Crystal & System & Functional & Remark & Result \\
\hline
bare molybdenum(110) & MoO2Br2 adsorbed on a full inhibitor layer of bis(dimethylamino)dimethylsilane (bound by SiMe2(NMe2)2 → SiC6H17N2* + ½ H2; 2.0 per nm²), less one molecule per cell,, lateral cell area: 1.54 nm² & rev-vdW-DF2//r²SCAN+rVV10 & not checked against measurements & molecular E$_{ads}$, negative for exothermic adsorption -5.43 eV \\
gaseous Si(vinyl)(OMe)3 & - & PBE0-D3(BJ) & - & magnitude of the dipole moment 1.08 D; orbital energy of the HOMO -7.96 eV; computed energy difference between the LUMO and the HOMO 7.42 eV; E$_{ZPVE}$ 450.7 kJ mol⁻¹; standard molar entropy S°_m(298 K) 478 J/(mol K); wavenumber of the strongest IR-active mode in the harmonic approximation 1146 1/cm \\